{"compound": "cubic barium aluminum tantalate", "space_group": "#225", "system": "under uniaxial strain of +0.5% in the [001] direction", "method": "PBEsol", "lowest ω_opt(Γ) (< 0 if imaginary) [1/cm]": 133.9, "mean κ_lat (T = 300 K) [W m⁻¹ K⁻¹]": 8.722, "κ_L (⊥ c, 300 K) [W m⁻¹ K⁻¹]": 8.832, "c-axis component of the lattice thermal conductivity tensor at room temperature [W m⁻¹ K⁻¹]": 8.503, "directionally averaged lattice thermal conductivity at room temperature without isotope scattering [W m⁻¹ K⁻¹]": 8.754}
{"compound": "rhombohedral Tl4CdSb4Se", "space_group": "#160", "method": "r2SCAN", "V/N [A^3/atom]": 36}